Within r²SCAN+U, CeNaRb2F6 [Fm-3m] is found to have a K_0 of 38 GPa. Within r²SCAN+rVV10, AgCuIn2Te2S2 [C2] is found to have a K_0 of 57 GPa. La8Hf15FeIr16 [P-4m2] was studied in r2SCAN, where its K_0 equals 136 GPa. HgMoHf2 [P4/mmm] was studied in r2SCAN, where its K_0 equals 138 GPa. Zr2CTe [P6_3/mmc] was studied in LDA, where its K_0 equals 156 GPa. ThSiS [I4/mmm] was studied in r²SCAN+rVV10, where its K_0 equals 111 GPa. Ga2Ta5C3 [R-3m] was studied in r2SCAN, where its K_0 equals 230 GPa. Ca2MnO4 [I41/acd] was studied in r²SCAN+U, where its K_0 equals 156 GPa. Ga3CuZr2 [Cm] was studied in r2SCAN, where its K_0 equals 128 GPa. Within r²SCAN+rVV10, CdLaCsTe3 [Cmcm] is found to have a K_0 of 20 GPa. Within r²SCAN+rVV10, TaBSe [R-3m] is found to have a K_0 of 79 GPa. Within r²SCAN+rVV10, NbLi8O6 [P-1] is found to have a K_0 of 107 GPa.